Task: estimate the r2SCAN result for tetragonal MnCr [P4/mmm, #123] ((3,3) superlattice) (remark: doubtful).
Answer: total magnetic moment per atom 1.28 μB/atom

Q: What does r2SCAN give for tetragonal SrGa₃Al [I4mm, #107]?
A: The formation energy from the elements is -0.43 eV/atom.

Q: What does HSE06 give for monoclinic BaSr₂TeS₂ [Cc, #9]?
A: The atomic volume is 32.7 Å³/atom.

Q: What does HSE06 give for ZrNbMo2Ge2 [Pmn21]?
A: The atomic volume is 16.6 Å³/atom.

Task: estimate the r2SCAN result for tetragonal Zr₂Ti₂Mn₃Rh [P4/mmm, #123] ((4,4) superlattice) (remark: doubtful).
Answer: density 6.860 g/cm^3, mean nearest-neighbor separation 2.758 Å, length of lattice vector a 3.114 Å, lattice parameter c 27.26 Å, average nearest-neighbor distance around Ti (CN = 14) 2.862 Å and average nearest-neighbor distance around Zr (CN = 14) 3.078 Å

Q: What does r2SCAN+D3(BJ) give for a sheet of In₂O (bilayer, one layer rotated by 180°, In directly above In)?
A: The workfunction is 4.24 eV.

Q: What does HISS give for trigonal CsAlBiH [P3m1, #156]?
A: The CBM effective mass is 0.10 m_e.

Q: What does PBEsol give for orthorhombic PbCu₂O₃ [Pmmn, #59]?
A: The atomic volume is 13.9 Å³/atom.

Task: estimate the MEAM (force field) result for CrFeNi8 [P4/m] (1 + 1 superlattice).
Answer: B0 184 GPa

Task: estimate the SevenNet-0 (machine-learned potential) result for VIr2Si3 [R3m].
Answer: formation energy from the elements -0.52 eV/atom

Task: estimate the PBEsol result for Co2LiGe [Fm-3m].
Answer: formation energy from the elements -0.26 eV/atom

Task: estimate the HSE06 result for trigonal Ir₃PtNi₂ [P3m1, #156].
Answer: density of states N(E) averaged over approximately EF ± 0.4 eV 0.566 states/eV per atom